Simulation summary

According to SevenNet-l3i5 (machine-learned potential), Ba2Cu2Cd2Te5 (P1) (P1 order with 59% unlike pairs) has a polycrystalline shear wave velocity of 1.356 km/s and a Debye temperature from elastic constants of 141.8 K. According to GGA-PBEsol, tetragonal Ir2CoAl4 (P4/mmm) (on the lattice of Cu2CoAl4) has a polycrystalline shear wave velocity of 2.846 km/s and a Debye temperature from elastic constants of 399.4 K.